Within optB88-vdW//rev-vdW-DF2, the reaction CHCHC(C(C)(CH))CHCHC* → CHCHCCHCHC* + CHCC* on Ru(10-11) (remark: the same calculation in rev-vdW-DF2 missed its lab check) is found to have a reaction barrier measured from the adsorbed reactant of 0.99 eV.